First-principles data

LAK predicts that Lu2IrNi3 (space group R-3m) has a density of states N(E) averaged over approximately EF ± 0.2 eV of 0.861 states/eV per atom.
DFT-LDA gives AuZr2Y (space group No. 99) a density of states N(E) averaged over approximately EF ± 0.2 eV of 0.992 states/eV per atom and a mean Fermi speed of 2.751 10⁵ m/s.
OFR2 gives NbCrN (space group P4/nmm) (+1% uniaxial strain along [001]) a density of states N(E) averaged over approximately EF ± 0.2 eV of 0.376 states/eV per atom, a total energy per atom referenced to zero strain of 1.516 meV atom⁻¹ and a σ (uniaxial, tension positive) of 4.536 GPa.
HSE gives MgLaPt (space group P4/nmm) a density of states N(E) averaged over approximately EF ± 0.2 eV of 0.556 states/eV per atom.
LAK gives Ni5SiAs (space group No. 123) (on the lattice of Ni5GaAs) a density of states N(E) averaged over approximately EF ± 0.2 eV of 0.621 states/eV per atom.
DFT-LDA gives PtIr2Ti3 (space group No. 123) (-2.4% biaxial strain in the (001) plane) a density of states N(E) averaged over approximately EF ± 0.2 eV of 0.984 states/eV per atom, a total energy per atom referenced to zero strain of 19.22 meV atom⁻¹ and a mean in-plane stress (negative in compression) of -8.831 GPa.
r2SCAN+D3(BJ) gives SnNbSc (space group No. 129) a density of states N(E) averaged over approximately EF ± 0.2 eV of 0.949 states/eV per atom.
LDA+SOC predicts that CuY2Mg (space group No. 99) (on the lattice of MgY2Ag) has a density of states N(E) averaged over approximately EF ± 0.2 eV of 1.285 states/eV per atom and a maximum atom-resolved spin moment of 0.003 μB.
WC gives Y3Sb2Te (space group No. 164) a density of states N(E) averaged over approximately EF ± 0.2 eV of 0.311 states/eV per atom.
HSE gives WTaS2Te2 (space group No. 156) a density of states N(E) averaged over approximately EF ± 0.2 eV of 0.433 states/eV per atom.
r²SCAN predicts that Sn9C (space group No. 160) has a density of states N(E) averaged over approximately EF ± 0.2 eV of 0.196 states/eV per atom.
optB88-vdW gives Ti2SiGe (space group P2/m) a density of states N(E) averaged over approximately EF ± 0.2 eV of 0.570 states/eV per atom and a mean Fermi speed of 3.530 10⁵ m/s.
r2SCAN+SOC predicts that MoTa2N3 (space group No. 155) (+1% uniaxial strain along [0001]) has a density of states N(E) averaged over approximately EF ± 0.2 eV of 0.372 states/eV per atom, a total energy per atom referenced to zero strain of 2.254 meV atom⁻¹ and a σ (uniaxial, tension positive) of 6.899 GPa.
DFT-LDA predicts that Mn3MgSe3Te (space group No. 156) (remark: not the ground state) has a density of states N(E) averaged over approximately EF ± 0.2 eV of 0.529 states/eV per atom, a spin polarisation of the electronic states near the Fermi level of -80.91 % and a maximum atom-resolved spin moment of 4.189 μB.
optB86b-vdW predicts that In3Ta (space group No. 139) has a density of states N(E) averaged over approximately EF ± 0.2 eV of 0.344 states/eV per atom and a mean Fermi speed of 3.433 10⁵ m/s.
TASK gives W2Pt2TiHf (space group No. 44) (on the lattice of HfTiNi2W2) a density of states N(E) averaged over approximately EF ± 0.2 eV of 0.756 states/eV per atom.
r²SCAN predicts that RhTiZr (space group No. 129) has a density of states N(E) averaged over approximately EF ± 0.2 eV of 0.641 states/eV per atom.
optB86b-vdW gives VW3CN (space group No. 44) (+3% biaxial strain in the (010) plane) a density of states N(E) averaged over approximately EF ± 0.2 eV of 0.440 states/eV per atom.
OFR2 predicts that Pd3B (space group No. 182) has a density of states N(E) averaged over approximately EF ± 0.2 eV of 0.343 states/eV per atom.
r²SCAN gives Pt3W2 (space group No. 139) a density of states N(E) averaged over approximately EF ± 0.2 eV of 0.719 states/eV per atom, a GH of 126.5 GPa, a Young's modulus E in the Hill approximation of 331.8 GPa, an elastic constant C11 of 560.6 GPa, an elastic constant C12 of 109.8 GPa and an elastic constant C13 of 213.1 GPa.
OFR2 gives Al2Sr (space group No. 129) a density of states N(E) averaged over approximately EF ± 0.2 eV of 0.244 states/eV per atom.
rMS-RPBEl predicts that Cu4AuEr (space group No. 216) has a density of states N(E) averaged over approximately EF ± 0.2 eV of 0.950 states/eV per atom, a spin polarisation of the electronic states near the Fermi level of -39.13 % and a maximum atom-resolved spin moment of 2.726 μB.
HSE gives Al2Ti (space group No. 59) a density of states N(E) averaged over approximately EF ± 0.2 eV of 0.439 states/eV per atom.
AM05 predicts that CaZnIn5 (space group P4/mmm) has a density of states N(E) averaged over approximately EF ± 0.2 eV of 0.401 states/eV per atom.
HSE predicts that CoSi (space group Pnma) has a density of states N(E) averaged over approximately EF ± 0.2 eV of 0.155 states/eV per atom.
r2SCAN+D3(BJ)-ATM predicts that Y5N4 (space group No. 166) has a density of states N(E) averaged over approximately EF ± 0.2 eV of 0.300 states/eV per atom.
BLYP gives Al3Fe4 (space group No. 139) a density of states N(E) averaged over approximately EF ± 0.2 eV of 0.639 states/eV per atom, a spin polarisation of the electronic states near the Fermi level of -18.32 % and a maximum atom-resolved spin moment of 2.225 μB.
GGA-PBEsol gives Ni4Cr (space group No. 87) (on the lattice of MoNi4) a density of states N(E) averaged over approximately EF ± 0.2 eV of 1.401 states/eV per atom.
HSE predicts that Pt2Cr (space group No. 71) (remark: not the ground state; doubtful) has a density of states N(E) averaged over approximately EF ± 0.2 eV of 0.536 states/eV per atom, a mean Fermi speed of 5.350 10⁵ m/s, a GH of 138.2 GPa, a Young's modulus E in the Hill approximation of 356.2 GPa, a VRH Poisson's ratio of 0.289 and a longitudinal acoustic velocity (polycrystalline average) of 5.123 km s⁻¹.
r²SCAN predicts that MgLa3N (space group Pm-3m) (remark: doubtful: the average over energy may be far from the value at the Fermi level itself, and can even change the other way) has a density of states N(E) averaged over approximately EF ± 0.2 eV of 0.838 states/eV per atom.
optB88-vdW gives η-Sn4Au (space group No. 68) (+1.6% uniaxial strain along [100], other dimensions held) a density of states N(E) averaged over approximately EF ± 0.2 eV of 0.463 states/eV per atom.
HSE12s+SOC gives LiCu2Si (space group Fm-3m) a density of states N(E) averaged over approximately EF ± 0.2 eV of 0.189 states/eV per atom and a mean Fermi speed of 12.84 10⁵ m/s.